Simulation summary

crystal & space group & case & functional & computed band gap [eV] & expt. \\
\hline
AgAsSe2 & R-3m & on the r2SCAN structure & LAK & 0.3 & AgAsSe2 (rocksalt (B1), Fm-3m): band gap = 0.9 eV \\